HCOOH* + F* → HCOO* + HF* over Mo(110) at an F precoverage of 7.1 per nm², 1.12 nm² surface supercell by r²SCAN+rVV10//rev-vdW-DF2 (remark: not checked against measurements; the layer rearranges into a higher form than its reference, and a lower one may exist; an adsorbed state may be short-lived) => ΔrE for separately adsorbed species 0.38 eV
*CH₃CH₂OH → *CH₃CHOH + *H over Ru(0001) by optB88-vdW//rev-vdW-DF2 (remark: not checked against measurements) => ΔrE for separately adsorbed species -0.07 eV